We ran ωB97M(2)//PBE0-D3(BJ) on the gas-phase reaction GaMe2(StBu) → GaMe2(SH) + Me2C=CH2 (remark: not checked against measurements) and found that its activation enthalpy at 298 K (one step) is 250.3 kJ/mol.

We ran PBE0-D3(BJ)//ωB97X-D3(BJ) on the gas-phase silylation SiHCl3 + SiHCl3 → Si2Cl6 + H2 (remark: not checked against measurements) and found that its activation enthalpy at 298 K (from separated reactants, singlet path) is 264.0 kJ/mol.

When the gas-phase reaction Hf(NMe2)3(NEtMe) → Hf(NHMe)(NMe2)3 + C2H4 is calculated with PBE0-D3(BJ) (remark: not checked against measurements), the activation enthalpy at 298 K (one step) is 270.6 kJ/mol and the activation entropy at 298 K and 1 bar (one step) is -1 J/(mol K).

We ran r2SCAN-D4//ωB97X-D3(BJ) on the reaction of SiH(CH3)3 with HI to form SiI(CH3)3 and H2 in the gas phase (remark: the same calculation in ωB97M-V missed its lab check on activation energies) and found that its activation enthalpy at 298 K (from separated reactants, singlet path) is 103.5 kJ/mol.

When the gas-phase reaction SiCl3(CH2CH2CH3) + SiH(NH2)3 → SiHCl2(CH2CH2CH3) + SiCl(NH2)3 (second reactant: a molecular model of a hydride on nitride; surface modeled: silicon nitride) is calculated with r2SCAN-D4//ωB97X-D3(BJ) (remark: not checked against measurements), the activation enthalpy at 298 K (from separated reactants, singlet path) is 114.5 kJ/mol.

We ran CCSD(T)//ωB97X-D3(BJ) on the gas-phase silylation reaction WF6 + SiH2Cl2 → W(SiHCl2)F5 + HF (remark: not checked against measurements; its basis overbinds saddles with such heavy atoms, so the barrier is probably too low) and found that its activation enthalpy at 298 K (from separated reactants, singlet path) is 211.2 kJ/mol.

We ran ωB97M-V//ωB97X-D3(BJ) on the gas-phase ligand exchange BCl3 + SiH2Cl2 → BHCl2 + SiHCl3 (remark: not checked against measurements) and found that its activation enthalpy at 298 K (from separated reactants, singlet path) is 93.4 kJ/mol.

We ran ωB97M-V//ωB97X-D3(BJ) on the gas-phase protolysis Ir(EtCp)(chd) + HI → Ir(chd)I + EtCpH (EtCpH: 1-ethylcyclopentadiene, chd: 1,3-cyclohexadiene) (remark: this method missed its lab check on activation energies; the saddle lies below the separated products) and found that its activation enthalpy at 298 K (from separated reactants, singlet path) is 80.4 kJ/mol.

We ran ωB97M-V//PBE0-D3(BJ) on the gas-phase reaction GaCl2(StBu) → GaCl2(SH) + Me2C=CH2 (remark: not checked against measurements) and found that its activation enthalpy at 298 K (one step) is 198.5 kJ/mol, its Gibbs energy of activation at 298 K and 1 bar (one step) is 190 kJ/mol, its Gibbs energy of activation at 500 K and 1 bar (one step) is 186 kJ/mol and its Gibbs energy of activation at 700 K and 1 bar (one step) is 181 kJ/mol.

We ran PBE0-D3(BJ) on the gas-phase reaction CoCp2 + H2O → CoCp(OH) + CpH (remark: not checked against measurements; a ground state's spin is unsure; the products need a change of spin; the barrier from the reactants' complex may be much higher) and found that its activation enthalpy at 298 K (one step, from separated reactants) is 106.6 kJ/mol and its activation entropy at 298 K and 1 bar (one step, from separated reactants) is -139 J/(mol K).

We ran PW6B95-D3(BJ)//ωB97X-D3(BJ) on the gas-phase reaction Hf(CH3O)(MeCp)2(CH3) + SiH3NHSiH3 → Hf(N(SiH3)2)(CH3O)(MeCp)(CH3) + MeCpH (second reactant: a molecular model of an imide bridge; surface modeled: silicon nitride; MeCpH: 1-methylcyclopentadiene) (remark: not checked against measurements) and found that its activation enthalpy at 298 K (from separated reactants, singlet path) is 112.2 kJ/mol.

When the gas-phase reaction SiH3(NSi2H6) + H2O → SiH3(OH) + disilazane (NSi2H6: disilylamido) is calculated with ωB97M(2)//PBE0-D3(BJ) (remark: not checked against measurements; the barrier from the reactants' complex may be much higher), the activation enthalpy at 298 K (one step, from separated reactants) is 111.5 kJ/mol.